DFT results

fluorinated m-HfO<sub>2</sub>(-111) slab with 18.3 F atoms per nm² of surface, C atom (bonded to H and 2 C; one of 3 alike) of intact adsorbed MgCp2, coverage 0.76 per nm² by r²SCAN+rVV10 (remark: the surface is metastable, as it has a lower form; partly dissociated, with a bond stretched by over 18%; a bond of the surface opens) -> r(C-H) 1.08 angstrom, minimum C–C bond length 1.39 angstrom, C-C bond length (max) 1.41 angstrom, perpendicular height above the outermost heavy atom of the adsorbate-free substrate 2.6 angstrom
bare Si0.5Ge0.5(100), with buckled dimers (p(2×2)), C atom (in C2H5; bonded to 3 H and C) of reacted GaEt3 (split into C4H10Ga (on Ge) and C2H5 (on Si)), coverage 0.82 per nm² by r²SCAN+rVV10 (remark: one random arrangement of the alloy; other products may be lower) -> r(C-H) 1.09 angstrom, bond distance R(C–C) 1.53 angstrom, perpendicular height above the outermost heavy atom of the adsorbate-free substrate 1.5 angstrom
am-SiO<sub>2</sub> with a surface F concentration of 4.1 at./nm², C atom (bonded to 2 H, N and C) of intact adsorbed BuNH2, coverage 0.69 per nm² by r²SCAN+rVV10 (remark: one small patch, and a learned potential made the glass; the surface is metastable, as it has a lower form) -> r(C-H) 1.09 angstrom, r(C-N) 1.50 angstrom, bond distance R(C–C) 1.52 angstrom, perpendicular height above the outermost heavy atom of the adsorbate-free substrate -0.7 angstrom
bare Ta(110), C atom (in C2H6Ga; bonded to 3 H and Ga) of the adsorbed product of the step GaMe3 → GaMe2* + Me*, coverage 0.81 per nm² by r²SCAN+rVV10 (remark: the product may have lower forms) -> r(C-H) 1.09 angstrom, r(C-Ga) 1.96 angstrom, perpendicular height above the outermost heavy atom of the adsorbate-free substrate 4.0 angstrom
bare TiN(100) surface, C atom (in C9H21O3Ti; bonded to H, O and 2 C; one of 3 alike) of the adsorbed product of the step Ti(OiPr)4 → Ti(OiPr)3* + OiPr*, coverage 0.86 per nm² by r²SCAN+rVV10 (remark: not fully relaxed in its magnetic state; the product may have lower forms) -> r(C-H) 1.10 angstrom, r(C-O) 1.43 angstrom, bond distance R(C–C) 1.52 angstrom, perpendicular height above the outermost heavy atom of the adsorbate-free substrate 3.2 angstrom
bare (110)-oriented tungsten surface, C atom (in CH3N; bonded to 3 H and N) of the adsorbed product of the step NMe2* → NMe* + CH3* (earlier: NMe2 is adsorbed alone), coverage 0.88 per nm² by r²SCAN+rVV10 (remark: the product may have lower forms) -> r(C-H) 1.09 angstrom, r(C-N) 1.47 angstrom, perpendicular height above the outermost heavy atom of the adsorbate-free substrate 2.8 angstrom
bare wurtzite ZnO(10-10), C atom (in CHO2; bonded to H and 2 O) of reacted HCOOH (split into CHO2 (on Zn) and H (on O)), coverage 0.75 per nm² by r²SCAN+rVV10 (remark: other products may be lower) -> r(C-H) 1.10 angstrom, minimum C–O bond length 1.25 angstrom, longest C–O bond 1.27 angstrom, perpendicular height above the outermost heavy atom of the adsorbate-free substrate 2.4 angstrom
hydroxylated cubic bixbyite In<sub>2</sub>O<sub>3</sub>(111) (3.4 bridging OH/nm²), C atom (in C9H21O3Ti; bonded to H, O and 2 C; one of 3 alike) of the adsorbed product of the step O-H* + Ti(OiPr)4 → O-Ti(OiPr)3* + iPrOH, coverage 0.56 per nm² by r²SCAN+rVV10 (remark: the product may have lower forms) -> r(C-H) 1.10 angstrom, r(C-O) 1.45 angstrom, bond distance R(C–C) 1.52 angstrom, perpendicular height above the outermost heavy atom of the adsorbate-free substrate 1.3 angstrom
clean β-Si<sub>3</sub>N<sub>4</sub>(0001) surface, C atom (bonded to H and 2 C) of intact adsorbed RuCp2, coverage 0.67 per nm² by r²SCAN+rVV10 (remark: the surface is metastable, as it has a lower form; partly dissociated, with a bond stretched by over 18%) -> r(C-H) 1.08 angstrom, minimum C–C bond length 1.36 angstrom, C-C bond length (max) 1.47 angstrom, perpendicular height above the outermost heavy atom of the adsorbate-free substrate 2.3 angstrom
Si(100)-(2×1), with one OH and one H on each dimer, and every OH on the same side of the row, C atom (in a molecule with no bond to the surface; bonded to 2 H, N and C) of intact adsorbed BuNH2, coverage 0.85 per nm² by r²SCAN+rVV10 (remark: the surface is metastable, as it has a lower form) -> r(C-H) 1.09 angstrom, r(C-N) 1.47 angstrom, bond distance R(C–C) 1.52 angstrom, perpendicular height above the outermost heavy atom of the adsorbate-free substrate 2.1 angstrom
am-Al<sub>2</sub>O<sub>3</sub> with a surface F concentration of 7.2 at./nm², C atom (bonded to 3 H and Pt; one of 3 alike) of intact adsorbed Pt(MeCp)Me3, coverage 0.90 per nm² by r²SCAN+rVV10 (remark: one small patch, and a learned potential made the glass; the surface is metastable, as it has a lower form) -> r(C-H) 1.09 angstrom, r(C-Pt) 2.05 angstrom, perpendicular height above the outermost heavy atom of the adsorbate-free substrate 3.7 angstrom
bare (0001)-oriented ruthenium surface, C atom (bonded to H and 2 C, and to Ru of the surface; one of 4 alike) of intact adsorbed RuCp2, coverage 0.99 per nm² by r²SCAN+rVV10 (remark: partly dissociated, with a bond stretched by over 18%) -> r(C-H) 1.08 angstrom, minimum C–C bond length 1.43 angstrom, C-C bond length (max) 1.49 angstrom, C–Ru(surf) bond length 2.20 angstrom, perpendicular height above the outermost heavy atom of the adsorbate-free substrate 2.1 angstrom
hydroxylated anatase TiO<sub>2</sub> (001) facet with 4.7 singly coordinated OH groups per nm², C atom (bonded to 3 H and C) of intact adsorbed BuNH2, coverage 0.78 per nm² by r²SCAN+rVV10 (remark: the real surface's full reconstruction is left out; at best metastable, as a reacted form is lower) -> r(C-H) 1.09 angstrom, bond distance R(C–C) 1.52 angstrom, perpendicular height above the outermost heavy atom of the adsorbate-free substrate 2.7 angstrom
hydroxylated monoclinic ZrO<sub>2</sub>(-111) surface (4.5 bridging OH/nm²), C atom (bonded to 3 H and Ga; C-Ga 1.98 Å) of intact adsorbed GaMe3, coverage 0.75 per nm² by r²SCAN+rVV10 (remark: a bond of the surface opens) -> r(C-H) 1.09 angstrom, perpendicular height above the outermost heavy atom of the adsorbate-free substrate 3.4 angstrom
bare Ti(0001), C atom (in C6H12NSi2; bonded to H and Si, and to 3 Ti of the surface; one of 3 alike) of reacted SiMe3(NHSiMe3) (split into C6H12NSi2 (on Ti) and 7 × H (on Ti)), coverage 0.84 per nm² by r²SCAN+rVV10 (remark: other products may be lower) -> r(C-H) 1.11 angstrom, r(C-Si) 1.83 angstrom, closest C–Ti contact distance to the surface 2.15 angstrom, d<sub>max</sub>(C–Ti) to the surface 2.18 angstrom, perpendicular height above the outermost heavy atom of the adsorbate-free substrate 1.6 angstrom
bare InAs(110) surface, C atom (in C2H6In; bonded to 3 H and In; one of 2 alike) of the adsorbed product of the step InMe3 → InMe2* + Me*, coverage 0.64 per nm² by r²SCAN+rVV10 (remark: the product may have lower forms) -> r(C-H) 1.09 angstrom, r(C-In) 2.17 angstrom, perpendicular height above the outermost heavy atom of the adsorbate-free substrate 1.8 angstrom
bixbyite-phase Y<sub>2</sub>O<sub>3</sub> (111) surface after fluorination (3.1 × 10¹⁴ bridging F atoms/cm²), C atom (in CHO2; bonded to H and 2 O) of reacted HCOOH (split into CHO2 (on Y) and H (on O)), coverage 0.52 per nm² by r²SCAN+rVV10 (remark: other products may be lower) -> r(C-H) 1.10 angstrom, minimum C–O bond length 1.24 angstrom, longest C–O bond 1.27 angstrom, perpendicular height above the outermost heavy atom of the adsorbate-free substrate 1.1 angstrom
bare Cu<sub>2</sub>O(111) surface, C atom (in C4H10AlO; bonded to H, O and 2 C) of reacted AlMe2(OiPr) (split into C4H10AlO (on Cu and O) and CH3 (on O)), coverage 0.81 per nm² by r²SCAN+rVV10 (remark: another termination may be more stable; the surface is metastable, as it has a lower form; includes a rearrangement of the slab; other products may be lower) -> r(C-H) 1.10 angstrom, r(C-O) 1.39 angstrom, minimum C–C bond length 1.52 angstrom, C-C bond length (max) 1.54 angstrom, perpendicular height above the outermost heavy atom of the adsorbate-free substrate 2.5 angstrom
amorphous InGaZnO<sub>4</sub> surface at a coverage of 6.9 OH per nm², C atom (bonded to H, 2 C and Pt) of intact adsorbed Pt(MeCp)Me3, coverage 0.86 per nm² by r²SCAN+rVV10 (remark: one small patch, and a learned potential made the glass; the surface is metastable, as it has a lower form; partly dissociated, with a bond stretched by over 18%; a bond of the surface opens) -> r(C-H) 1.08 angstrom, minimum C–C bond length 1.41 angstrom, C-C bond length (max) 1.45 angstrom, r(C-Pt) 2.43 angstrom, perpendicular height above the outermost heavy atom of the adsorbate-free substrate 2.5 angstrom
amorphous Si<sub>2</sub>N<sub>2</sub>O with surface densities of 1.7 NH<sub>2</sub>, 3.4 OH and 3.4 NH per nm², C atom (bonded to 3 H and C) of intact adsorbed butanal, coverage 0.85 per nm² by r²SCAN+rVV10 (remark: one small patch, and a learned potential made the glass; the surface is metastable, as it has a lower form) -> r(C-H) 1.09 angstrom, bond distance R(C–C) 1.52 angstrom, perpendicular height above the outermost heavy atom of the adsorbate-free substrate 2.3 angstrom